formula; symmetry; system; theory; remark; result
Ba2La2Mn4O11; Cmmm; -; PBE+U; -; largest spin moment on one atom 3.880 μB
MoSeTe; P-6m2; +2.25% biaxial strain in the (0001) plane; LDA; -; volume 23 Å³ per atom
BaCaOSe; P4/mmm; at 4.5 GPa; GLLB-SC; -; mean electron effective mass 0.41 electron masses
Zn2SeTe; Pmn21; Pm order with 50% unlike pairs; r2SCAN; doubtful: it includes the strain energy of another functional's geometry; energy relative to the P3m1 order -6.522 meV/atom
Se5Te; C2; -; LDA; -; volume 25 Å³ per atom
CuAlI4; -; 2D sheet, -0.5% in-plane biaxial strain; MACE-MPA-0 (machine-learned potential); -; "energy relative to the unstrained cell 0.309 meV/atom; mean in-plane stress, positive in tension -0.212 N/m"
NbVO5; Pnma; -; PBEsol; -; "lattice constant a 11.90 Å; lattice constant b 5.552 Å; lattice constant c 6.979 Å; density 3.225 g/cm³; mean distance to the nearest neighbour 1.761 Å; shortest distance from V to its first shell of neighbours 1.691 Å"
δ-TiN; -; +3% biaxial strain parallel to (110); PBEsol; without LO-TO splitting; highest zone-center phonon frequency 516 cm⁻¹